Calculated properties

Ru<sub>2</sub>Mo (space group C2/m), +2% uniaxial deformation along [100] by r2SCAN+rVV10 → density of states within about 0.2 eV of the Fermi level 0.794 states/eV per atom
Co<sub>3</sub>FeSc<sub>2</sub> (space group R-3m), (0001) plane strained biaxially by -0.8% by r²SCAN → density of states within about 0.2 eV of the Fermi level 0.708 states/eV per atom, spin polarisation near the Fermi level -52.77 %, largest spin moment on one atom 2.602 μB
AlIr<sub>6</sub>Zr (space group P4/mmm), -2% uniaxial deformation along [001] by r2SCAN+SOC → density of states within about 0.2 eV of the Fermi level 0.745 states/eV per atom, energy relative to the unstrained cell 4.409 meV/atom, uniaxial stress, positive in tension -4.810 GPa
Fe5PtPdNi (space group Amm2), +1% biaxial strain in the (001) plane by r²SCAN → density of states within about 0.2 eV of the Fermi level 0.647 states/eV per atom, spin polarisation near the Fermi level -60.32 %, largest spin moment on one atom 3.010 μB
NiSiP<sub>2</sub> (space group P-4m2) by LDA → density of states within about 0.2 eV of the Fermi level 0.391 states/eV per atom, mean Fermi velocity 5.343 10⁵ m/s
Sn<sub>3</sub>PtSr (space group I4mm) by r²SCAN → density of states within about 0.2 eV of the Fermi level 0.313 states/eV per atom
Co<sub>2</sub>Cu<sub>3</sub>Mo (space group P-6m2) by HLE17 → density of states within about 0.2 eV of the Fermi level 0.633 states/eV per atom, spin polarisation near the Fermi level -32.79 %, largest spin moment on one atom 1.770 μB
Hf<sub>5</sub>C<sub>4</sub>Se (space group R-3m) by HSE06 → density of states within about 0.2 eV of the Fermi level 0.373 states/eV per atom
Pt<sub>2</sub>RuW<sub>2</sub>Si<sub>4</sub> (space group P3m1) by r²SCAN → density of states within about 0.2 eV of the Fermi level 0.383 states/eV per atom, shear modulus (Hill average) 38.58 GPa, Young's modulus (Hill average) 108.6 GPa, elastic constant C11 274.2 GPa, elastic constant C12 169.5 GPa, elastic constant C13 147.9 GPa
VAuS<sub>2</sub> (space group R-3m), under 20 GPa pressure by WC → density of states within about 0.2 eV of the Fermi level 0.350 states/eV per atom, mean Fermi velocity 4.172 10⁵ m/s
Al<sub>3</sub>AgTi (space group P3m1), under 15 GPa pressure by r²SCAN → density of states within about 0.2 eV of the Fermi level 0.529 states/eV per atom
Co<sub>3</sub>MoW<sub>2</sub> (space group Pmm2), (010) plane strained biaxially by -1.2% by GGA-PBEsol → density of states within about 0.2 eV of the Fermi level 1.132 states/eV per atom, energy relative to the unstrained cell 2.915 meV/atom, mean in-plane stress, positive in tension -3.053 GPa